Computed values

amorphous InGaZnO4 generated with a cooling rate of 270 K/ps, O vacancy (charge +1; the missing O was bonded to 2 In and 2 Zn; nearest metals Zn at 1.9 Å, In at 2.2 Å, In at 2.3 Å, Zn at 2.5 Å and Zn at 3.2 Å) by HSE06 on r²SCAN geometries (remark: not checked against measurements; a learned potential made the glass; this form is never the stable one in HSE06) -> standard deviation of the whole ESR pattern from In, Ga and H hyperfine splittings 173.7 mT, standard deviation of the whole ESR pattern from In, Ga and H hyperfine splittings (without the nucleus that adds most) 35.7 mT, participation ratio of the spin (as a share of a cell of about 170 atoms) 0.078